We ran r²SCAN on r²SCAN+rVV10 geometries on the adsorbed product of the step O-H* + CoCp2 → O-Co(C5H5)* + CpH on hydroxylated monoclinic HfO₂(1̄11) surface (2.3 terminal OH/nm², 2.3 bridging OH/nm²) (adsorbed at an areal density of 0.76/nm²) (remark: the product may have lower forms) and found that its ΔE_vac (adsorbate-covered minus adsorbate-free surface) is -0.13 eV.